{"compound": "H interstitial close to the Ge(001)/GeO2 interface", "system": "4.2 Å into the Ge from interface 1, bonded to 2 Ge at charge +1, bonded to 1 Ge at charge -1", "method": "r²SCAN", "remark": "one site in one model; shallow levels aren't counted; its rebonding leaves an atom further out short of a bond", "equilibrium charge state at E_F = E_VBM of Ge [e]": 1, "stable charge state at the Ge CBM [e]": -1}